Calculated properties

clean (101) face of TiO2 in the anatase structure, surface Ti atom (bonded to 5 O, and to F of the adsorbate; 0.8 Å below the adsorbate-free surface's top heavy atom) beside intact adsorbed HF, surface concentration Γ = 0.86 nm⁻² by r2SCAN ΔSCF on r2SCAN+rVV10 geometries (remark: its lab check passed, but had no case like this; less sure for a transition metal in a compound) → Ti 2p3/2 core-level shift with respect to the substrate line 0.03 eV, Ti 2p3/2 core-level shift excluding final-state screening, relative to the same line of the substrate -0.21 eV, final-state contribution to the Ti 2p3/2 core-level shift relative to the substrate peak 0.24 eV
clean (100) surface of TiN, surface Ti atom (bonded to 5 N, and to C of the adsorbate; 0.1 Å below the adsorbate-free surface's top heavy atom; one of 2 alike) beside intact adsorbed CF, surface concentration Γ = 0.86 nm⁻² by RPBE ΔSCF on r2SCAN+rVV10 geometries (remark: its lab check passed, but had no case like this; at best metastable, as a reacted form is lower) → Ti 2p3/2 core-level shift with respect to the substrate line 0.07 eV